crystal	space group	system	method	remark	formation energy relative to that of off-center Cl on Zr's site [eV]
zirconium disilicide (ZrSi₂)	Cmcm, No. 63	Cl on Si's site near Si on Zr's site	PBEsol	not checked against measurements	-0.21